Calculated properties

| Formula | Symmetry | System | Theory | γ_surf [J/m^2] |
|---|---|---|---|---|
| HfTe2 | Fd-3m | (001) surface plane, d_slab = 11.3 Å | CHGNet 0.3.0 (machine-learned potential) | 0.1 |